Simulation summary

formula & symmetry & theory & result & experimental value \\
\hline
triclinic MgAg7In4 & P-1 & r2SCAN & Ag 4d partial density of states at the Fermi level per eV per Ag atom 0.035; In 5s partial density of states at the Fermi level per eV per In atom 0.072; In 5p partial density of states at the Fermi level per eV per In atom 0.32 & - \\
cubic ordered Zn2In0.5Ga0.5 & F-43m & r2SCAN & Ga 4s orbital occupancy per atom 1.6; barycentre of the filled part of the Ga 4s band referenced to the Fermi energy -5.31 eV; Ga 4p orbital occupancy per atom 2.6; barycentre of the filled part of the Ga 4p band referenced to the Fermi energy -3.91 eV & - \\
orthorhombic YV6Ge6 & Immm & r2SCAN & avg. Bader vol. (Y) 14.2 Å3; avg. Bader vol. (V) 11.5 Å3; avg. Bader vol. (Ge) 19.3 Å3 & - \\
orthorhombic TbCuB5O10 & Ibam & r2SCAN & Pugh ratio (K/G) 2.19; vl 7.20 km s⁻¹; transverse elastic wave velocity vt 3.84 km s⁻¹; average acoustic velocity 4.28 km s⁻¹; Debye characteristic temperature 594 K; minimum phonon thermal conductivity 1.8 W m⁻¹ K⁻¹ & - \\
tetragonal MnCoSb & P4/nmm & r2SCAN & real part of the relative permittivity at 633 nm 2.7; imaginary part of the relative permittivity at 633 nm 15 & - \\
tetragonal Y2Ir3AlSi4 & P-4m2 & r2SCAN & Si 3p orbital occupancy per atom 2.8; barycentre of the filled part of the Si 3p band referenced to the Fermi energy -4.15 eV & - \\
Tl3Tb2ErSe6 & C2/m & r2SCAN+rVV10 & E(VB) − E(VB−1) 1.01 eV & - \\
Fe3Sn & Pm-3m & r2SCAN & interband imaginary permittivity ε″ at 0.5 eV 36; interband imaginary permittivity ε″ at 0.75 eV 40; interband imaginary permittivity ε″ at 1 eV 27; interband imaginary permittivity ε″ at 1.25 eV 20; interband imaginary permittivity ε″ at 1.5 eV 26; interband imaginary permittivity ε″ at 2 eV 18 & - \\
tetragonal FeIr4CuGa2 & P4/mmm & r2SCAN & Fe 3d orbital occupancy per atom 6.4; barycentre of the filled part of the Fe 3d band referenced to the Fermi energy -4.03 eV; Ir 5d orbital occupancy per atom 8.1; barycentre of the filled part of the Ir 5d band referenced to the Fermi energy -3.03 eV; Cu 3d orbital occupancy per atom 9.7; barycentre of the filled part of the Cu 3d band referenced to the Fermi energy -2.59 eV & - \\
monoclinic SbPO2Cl6 & P21/c & r2SCAN+rVV10 & avg. Bader vol. (Sb) 11.2 Å3; avg. Bader vol. (P) 4.0 Å3; avg. Bader vol. (O) 15.1 Å3; avg. Bader vol. (Cl) 31.8 Å3 & - \\
monoclinic SrCa2Ni2 & C2/c & r2SCAN & average volume per atom 28 Å³/atom & - \\
cubic tin(IV) iodide & P-43m & r2SCAN+rVV10 shifted to the HSE06 gap & n∞ 2.16; optical permittivity ε_opt 4.67; n(589 nm) 2.33; threshold energy for direct absorption of 1 per micrometer 1.72 eV; calculated absorption onset relative to the band gap 0.05 eV; threshold energy for direct absorption of 10 per micrometer 3.05 eV & SnI4 (cubic, Pa-3): refractive index = 2.106 (at 589 nm) \\
orthorhombic Ba2AgZn2 & Amm2 & r2SCAN & average volume per atom 31 Å³/atom & - \\
orthorhombic Ir6Zn5Sn & Immm & r2SCAN & wavelength at the reflectance minimum 670 nm; reflectance at the dip minimum 43 % & - \\
tetragonal La2Pd3InGa4 & P-4m2 & r2SCAN & La-site Vzz 6.21 ×10²¹ V/m²; electric field gradient asymmetry η at the lanthanum nucleus 0.32; La quadrupolar coupling magnitude 30.9 MHz; highest ν_NQR(La) 6.56 MHz; In-site Vzz -7.21 ×10²¹ V/m²; electric field gradient asymmetry η at the indium nucleus 0.00 & - \\
orthorhombic Sc5Sb4Se & Immm & r2SCAN & average volume per atom 24 Å³/atom & - \\
orthorhombic Sc2AgZn & Cmcm & r2SCAN & dNN(Sc–Ag) 2.87 Å; dNN(Sc–Zn) 2.91 Å & - \\
tetragonal Zr5Mn4Ir & P4/mmm & r2SCAN & real part of the relative permittivity at 633 nm -4.9; imaginary part of the relative permittivity at 633 nm 32 & - \\
La4Bi2SbTe & P2/m & r2SCAN+rVV10 & resistivity × MFP, worst axis 35.6 ×10⁻¹⁶ Ω m² & - \\
monoclinic Ba4Mg(CN2)4F2 & P21/c & r2SCAN & hydrostatic pressure coefficient of the energy gap -4.9 meV/GPa; calculated V(dE_g/dV) 0.33 eV; calculated volume deformation potential of the minimum direct band gap -0.03 eV; B 67.6 GPa & - \\
orthorhombic Na2MgTe2 & Ibam & r2SCAN+rVV10 & energy above hull (E_hull) 15 meV per atom; energy of cohesion 2.89 eV/atom; ρ_calc 3.53 g/cm3; SOC-corrected formation energy -1.064 eV/atom & - \\
hexagonal NiCu15 & P-6m2 & r2SCAN & interband imaginary permittivity ε″ at 3 eV 8.4; interband imaginary permittivity ε″ at 5 eV 6.4 & - \\
orthorhombic NbVAs2 & Pnma & r2SCAN & average volume per atom 17 Å³/atom & - \\
Ca3Rh2Pt2Ge4 & Immm & r2SCAN & Ca 3d partial density of states at the Fermi level per eV per Ca atom 0.25; Rh 4d partial density of states at the Fermi level per eV per Rh atom 0.30; Pt 5d partial density of states at the Fermi level per eV per Pt atom 0.30; Ge 4s partial density of states at the Fermi level per eV per Ge atom 0.039; Ge 4p partial density of states at the Fermi level per eV per Ge atom 0.42 & - \\